compound	space group	method	result
Zr3Rh2Zn	P4/mmm	r2SCAN meta-GGA	reflection dip wavelength λ_dip 400 nm; reflectance at the dip 36 %
Fr3AgF4	Immm	r2SCAN meta-GGA	m*_h,∥c 37 m0
Ca2Cr2O7	C2/m	r²SCAN+U	magnetization M 0.00 Bohr magnetons per atom
LaCoGeSi2	I4mm	r2SCAN meta-GGA	volume 17.3 Å^3/atom
(C4H4N2)(C6H2O2F4)	P-1	r²SCAN+rVV10	11 component of the elastic stiffness tensor in Voigt notation 20.2 GPa; 12 component of the elastic stiffness tensor in Voigt notation 7.2 GPa; 13 component of the elastic stiffness tensor in Voigt notation 8.6 GPa; 22 component of the elastic stiffness tensor in Voigt notation 30.9 GPa; 23 component of the elastic stiffness tensor in Voigt notation 18.3 GPa; 33 component of the elastic stiffness tensor in Voigt notation 32.5 GPa
OsPS	P21/c	r2SCAN meta-GGA	K_0 206 GPa
Hf3ZrAl8	R3m	r2SCAN meta-GGA	D(E_F) 0.22 per eV per atom
BaTi4N6	Cmcm	r2SCAN meta-GGA	mean Bader basin volume V_Bader of Ba 18.9 Å³; mean Bader basin volume V_Bader of Ti 7.7 Å³; mean Bader basin volume V_Bader of N 12.7 Å³